Task: estimate the DFT (PBEsol) result for the (001) surface of PtBiTe (P213) (6.8 Å film) (remark: doubtful: it includes the strain energy of another functional's geometry).
Answer: surface energy γ 0.70 J/m^2

Q: What does MACE-MPA-0 (machine-learned potential) give for the (100) facet of orthorhombic WMoN2 (#44) (7.2 Å thin film)?
A: The surface energy γ is 2.14 J/m^2.

Task: estimate the DFT (PBEsol) result for the (010) facet of orthorhombic Fe3Co2 (#69) (5.9 Å thin film).
Answer: surface energy γ 2.68 J/m^2

Task: estimate the DFT (r2SCAN) result for the (010) facet of monoclinic CdBiS2Br (#12) (8.0 Å thin film).
Answer: surface energy γ 0.34 J/m^2

Task: estimate the MACE-MPA-0 (machine-learned potential) result for the (100) facet of orthorhombic NbW (#65) (11.2 Å thin film).
Answer: surface energy γ 2.98 J/m^2

Task: estimate the vdW-DF-C09 result for the (010) facet of orthorhombic TiGeSi (#44) (5.2 Å thin film) (remark: doubtful: it includes the strain energy of another functional's geometry).
Answer: surface energy γ 1.98 J/m^2

Q: What does DFT (LDA) give for the (110) surface of β-Sn (I41/amd) (8.2 Å film) (remark: doubtful: it includes the strain energy of another functional's geometry)?
A: The surface energy γ is 0.75 J/m^2.
As measured, Sn (I41/amd) has a mean surface energy of 0.685 J/m² (solid-vapour, at the melting point).

Task: estimate the DFT (PBE) result for the (11-20) facet of w-BN (3.8 Å thin film).
Answer: surface energy γ 2.48 J/m^2

Task: estimate the SevenNet-l3i5 (machine-learned potential) result for the (100) facet of tetragonal Sr2TiSnO6 (#127) (5.7 Å thin film).
Answer: surface energy γ 0.82 J/m^2

Task: estimate the DFT (PBEsol) result for the (110) surface of CsLiCrO4 (F-43m) (14.5 Å film) (remark: doubtful: it includes the strain energy of another functional's geometry).
Answer: surface energy γ 0.30 J/m^2

Task: estimate the DFT (PBE) result for the (110) surface of anatase TiO2 (I41/amd) (4.0 Å film).
Answer: surface energy γ 1.40 J/m^2
As measured, TiO2 (anatase, I41/amd) has a mean surface energy of 0.74 J/m² (anhydrous surface).

Q: What does SevenNet-l3i5 (machine-learned potential) give for the (11-20) facet of trigonal PbAs2O6 (#162) (10.0 Å thin film)?
A: The surface energy γ is 0.57 J/m^2.